| crystal | space group | method | density [g/cm^3] | mean nearest-neighbor separation [angstrom] | cell parameter a [angstrom] | c-axis length [angstrom] |
|---|---|---|---|---|---|---|
| indium gallium aluminum sulfide (In$_{2}$GaAlS$_{6}$) | R3, no. 146 | PBE | 4.212 | 2.472 | 6.417 | 17.20 |